Simulation summary

clean Ir(111), surface Ir atom (bonded to 9 Ir, and to N of the adsorbate; 0.1 Å above the adsorbate-free surface's top heavy atom; one of 2 alike) beside intact adsorbed benzotriazole, areal coverage of 0.98 per square nanometer; r2SCAN ΔSCF on r2SCAN+rVV10 geometries (remark: its lab check passed, but had no case like this); Ir 4f7/2 core-level binding energy relative to EF (calibrated against one experimental peak) 60.55 eV; ΔBE(Ir 4f7/2) vs. the substrate peak -0.26 eV; Ir 4f7/2 BE shift from the substrate line (initial-state part only) -0.34 eV; final-state component of the Ir 4f7/2 CLS (referenced to the substrate line) 0.08 eV